{"compound": "Au at the coincidence interface of Ru(0001) with O-terminated α-quartz SiO2(0001)", "system": "most stable site, one solute atom per 0.82 nm², matched at 13:4 surface cells, rotated by 13.9°, SiO2 strained by -0.9% and -0.9%", "method": "r²SCAN", "remark": "an idealized interface, with no sites tried inside the SiO2", "shortest Au–Ru interatomic distance involving the solute [Å]": 2.71, "shortest Au–O interatomic distance involving the solute [Å]": 2.84, "shortest Au–Si interatomic distance involving the solute [Å]": 3.51, "Bader charge of solute Au [e]": -0.26, "V_Voronoi of the Au solute [Å3]": 16.2}